Hf3Nb2Se8Te2 [P3m1], on the lattice of Hf3V2Se8Te2 | PBE+D3(BJ) | mean density of states in a window of roughly ±0.4 eV centred on E$_{F}$: 0.413 states/eV per atom
VTaSe4 [P-6m2], spins ferromagnetic | r2SCAN | mean density of states in a window of roughly ±0.4 eV centred on E$_{F}$: 0.305 states/eV per atom | spin polarization near the Fermi level: -2.69 % | maximum local spin moment: 1.097 μB
Mn$_{4}$TaSc [#187], +1.6% biaxial strain in the (0001) plane | r2SCAN+rVV10 | mean density of states in a window of roughly ±0.4 eV centred on E$_{F}$: 1.216 states/eV per atom
TiZr$_{3}$Hf$_{2}$N$_{6}$ [#156] | PBEsol | mean density of states in a window of roughly ±0.4 eV centred on E$_{F}$: 0.334 states/eV per atom
Cr$_{3}$NbO$_{8}$ [#6] | PBE | mean density of states in a window of roughly ±0.4 eV centred on E$_{F}$: 0.308 states/eV per atom | spin polarization near the Fermi level: 99.85 % | maximum local spin moment: 2.052 μB
Co4Ge7Si [C2], -1.5% uniaxial strain along [100] | PBE | mean density of states in a window of roughly ±0.4 eV centred on E$_{F}$: 0.425 states/eV per atom | E$_{strain}$: 2.054 meV atom⁻¹ | uniaxial normal stress (compression negative): -2.647 GPa
Ta$_{3}$CN$_{2}$ [#38], +2.25% uniaxial strain along [010], other dimensions held | PBEsol | mean density of states in a window of roughly ±0.4 eV centred on E$_{F}$: 0.233 states/eV per atom | E$_{strain}$: 8.543 meV atom⁻¹ | uniaxial normal stress (compression negative): 11.11 GPa
ordered Ta$_{0.5}$Nb$_{0.5}$N [#5] | PBE | mean density of states in a window of roughly ±0.4 eV centred on E$_{F}$: 0.090 states/eV per atom | energy relative to the Imm2 ordering: -0.904 meV atom⁻¹
Hf3Ta2Se8Te2 [P3m1], at 2 GPa | r2SCAN+D3(BJ) | mean density of states in a window of roughly ±0.4 eV centred on E$_{F}$: 0.342 states/eV per atom
MoHfN$_{2}$ [#174], +2% uniaxial strain along [0001] | r2SCAN | mean density of states in a window of roughly ±0.4 eV centred on E$_{F}$: 0.175 states/eV per atom
In6Sb5N [P31m] | r2SCAN | mean density of states in a window of roughly ±0.4 eV centred on E$_{F}$: 0.073 states/eV per atom
ordered SnSe$_{0.25}$Te$_{1.75}$ [#156] | rev-vdW-DF2 | mean density of states in a window of roughly ±0.4 eV centred on E$_{F}$: 0.555 states/eV per atom
NiCo$_{2}$RuSi$_{8}$ [#8], at 8 GPa | r2SCAN | mean density of states in a window of roughly ±0.4 eV centred on E$_{F}$: 0.308 states/eV per atom
WNbTiN$_{3}$ [#6] | LDA | mean density of states in a window of roughly ±0.4 eV centred on E$_{F}$: 0.236 states/eV per atom
NbMoW$_{2}$Se$_{8}$ [#156], at 4 GPa | LDA | mean density of states in a window of roughly ±0.4 eV centred on E$_{F}$: 0.219 states/eV per atom
Cu$_{3}$InO$_{2}$ [#51], at 8 GPa | PBE+D3(BJ) | mean density of states in a window of roughly ±0.4 eV centred on E$_{F}$: 0.172 states/eV per atom
Ni2PAs [Amm2], +4.5% uniaxial strain along [010] | PBEsol | mean density of states in a window of roughly ±0.4 eV centred on E$_{F}$: 0.562 states/eV per atom | E$_{strain}$: 12.17 meV atom⁻¹ | uniaxial normal stress (compression negative): 6.720 GPa
ZnCoO$_{2}$ [#156], P3m1 order with 17% unlike pairs | PBEsol (remark: doubtful) | mean density of states in a window of roughly ±0.4 eV centred on E$_{F}$: 0.549 states/eV per atom | spin polarization near the Fermi level: -70.50 % | energy difference ΔE with respect to the P3m1 arrangement having 33% dissimilar-atom pairs: -12.64 meV atom⁻¹
Sn$_{6}$CuAu$_{5}$ [#164], +1.6% biaxial strain in the (0001) plane, other dimensions held | PBEsol | mean density of states in a window of roughly ±0.4 eV centred on E$_{F}$: 0.346 states/eV per atom | E$_{strain}$: 6.918 meV atom⁻¹ | average in-plane normal stress (+ tensile, − compressive): 2.971 GPa
Pd$_{2}$Mn [#62], +1.5% uniaxial strain along [001] | LAK | mean density of states in a window of roughly ±0.4 eV centred on E$_{F}$: 0.358 states/eV per atom | maximum local spin moment: 4.126 μB [experiment: unstrained Pd2Mn (orthorhombic, Pnma): ordered moment = 4 μB (powder, for Mn, sample with 32 at% Mn, neutron diffraction)]
Cu2CoSnTe4 [C2] | LDA | mean density of states in a window of roughly ±0.4 eV centred on E$_{F}$: 0.651 states/eV per atom | maximum local spin moment: 1.544 μB
Mg$_{4}$As$_{2}$S [#187], P-6m2 order with 50% unlike pairs | PBEsol | mean density of states in a window of roughly ±0.4 eV centred on E$_{F}$: 0.261 states/eV per atom | energy difference ΔE with respect to the P-6m2 arrangement having 100% dissimilar-atom pairs: 111.0 meV atom⁻¹
Zn3Cu2O4Cl2 [I4/mmm] | PBEsol+D3(BJ) | mean density of states in a window of roughly ±0.4 eV centred on E$_{F}$: 0.165 states/eV per atom
Ti$_{5}$HfC$_{3}$N$_{3}$ [#8], +2.4% biaxial strain in the (100) plane | PBEsol | mean density of states in a window of roughly ±0.4 eV centred on E$_{F}$: 0.312 states/eV per atom | E$_{strain}$: 21.69 meV atom⁻¹ | average in-plane normal stress (+ tensile, − compressive): 13.67 GPa